- low-density amorphous InGaZnO4 (5.24 g/cm³), O atom (bonded to 2 In and 1 Zn; 3.86 Å from the defect) at interstitial H (charge -1; as H on metal; nearest metals In at 1.8 Å, In at 1.9 Å, Zn at 2.8 Å, Zn at 3.0 Å and Zn at 3.3 Å): r2SCAN (remark: not checked against measurements; a learned potential made the glass; usually not the lowest form at this charge; includes a lasting rearrangement of the glass; without the cell's charged background, about 0.2 eV higher per unit of positive charge; with the core hole its sign may differ) O 1s XPS binding energy shift (initial-state approximation) referenced to the mean of all O sites in the defect-free film -0.84 eV, initial-state ΔBE(O 1s) vs. the same atom without the defect -0.29 eV